DFT results

| crystal | symmetry | system | method | remark | initial-state E$_{B}$(defective) − E$_{B}$(pristine) for Y 3d, averaged over 2 atoms 3.6 Å from the defect center [eV] | mean Y 3d BE shift vs. defect-free bulk in the initial-state approximation (2 atoms 3.7 Å from the defect centre, lower-valued of 2 groups at this distance) [eV] | mean Y 3d BE shift vs. defect-free bulk in the initial-state approximation (2 atoms 3.7 Å from the defect centre, higher-valued of 2 groups at this distance) [eV] | initial-state E$_{B}$(defective) − E$_{B}$(pristine) for Y 3d, averaged over 4 atoms 3.9 Å from the defect center [eV] | initial-state E$_{B}$(defective) − E$_{B}$(pristine) for Y 3d, averaged over 2 atoms 4.0 Å from the defect center [eV] |
|---|---|---|---|---|---|---|---|---|---|
| cubic Y2O3 | Ia-3 | vanadium (V, which isn't a vacancy) on Y's site, charge +2, on the Y site with 6 O at 2.25 to 2.33 Å | r2SCAN | such values missed their lab check, which had only other elements | 0.45 | 0.53 | 0.64 | 0.65 | 0.76 |